DFT results

r2SCAN+rVV10 run on NaPaSe2S (Cmcm) finished: energy of formation = -1.55 eV per atom
r2SCAN+rVV10 run on cubic Ba3OZn (Pm-3m, No. 221) finished: energy of formation = -1.17 eV per atom
r2SCAN+rVV10 run on Cs4Au2BiP (Amm2) finished: energy of formation = -0.56 eV per atom
r2SCAN+rVV10 run on triclinic C8H10ClN3O2 (P-1, No. 2) finished: energy of formation = -0.33 eV per atom
DFT (r2SCAN) run on Gd2YNiPt2Sn3 (Amm2) finished: energy of formation = -1.01 eV per atom
r2SCAN+U run on AgBiFe2O6(O2) (P1) finished: energy of formation = -0.89 eV per atom
r2SCAN+rVV10 run on As5Se8 (F-43m) finished: energy of formation = -0.04 eV per atom
r2SCAN+U run on Co2Nb2O7 (C2/m) finished: energy of formation = -2.32 eV per atom
DFT (r2SCAN) run on tetragonal NbSbSi (P4/nmm, No. 129) finished: energy of formation = -0.46 eV per atom
r2SCAN+rVV10 run on C4H10ClNO3 (P21) finished: energy of formation = -0.55 eV per atom
DFT (r2SCAN) run on monoclinic La4RuZn2 (C2/m, No. 12) finished: energy of formation = -0.28 eV per atom
DFT (r2SCAN) run on monoclinic AlCa2Ge2 (C2/m, No. 12) finished: energy of formation = -0.60 eV per atom